Simulation summary

- monoclinic V2Mg2I3Br5 (Cm): rVV10 (remark: not the ground state) formation enthalpy -1.31 eV per atom
- orthorhombic VK2Br3F (Immm): MS1 (remark: not the ground state; doubtful: it includes the strain energy of another functional's geometry) formation enthalpy -1.93 eV per atom
- Li3PSe4 (P-43m): r2SCAN formation enthalpy -0.91 eV per atom
- tetragonal NbVO5 (P4/nmm): rVV10 formation enthalpy -2.57 eV per atom
- rhombohedral Ga2InBP4 (R3m): LDA formation enthalpy -0.13 eV per atom
- Ti3WIn2 (P4/mmm): HSE06 (remark: doubtful: it includes the strain energy of another functional's geometry) formation enthalpy -0.19 eV per atom
- trigonal TaSnVS6 (P3m1): r2SCAN+rVV10 formation enthalpy -0.94 eV per atom
- tetragonal InBaN (P4/nmm): PET-MAD-S 1.6 (machine-learned potential) formation enthalpy -0.55 eV per atom
- monoclinic Cd3PBrI2 (Pm): PBEsol formation enthalpy -0.56 eV per atom
- monoclinic V4CN (C2/m): MS-PBEl (remark: doubtful: it includes the strain energy of another functional's geometry) formation enthalpy -0.70 eV per atom
- tetragonal MgRbCsSe2 (I-4m2): vdW-DF3-opt2 formation enthalpy -0.90 eV per atom
- tetragonal MgTl2F4 (I4/mmm): PBEsol formation enthalpy -2.48 eV per atom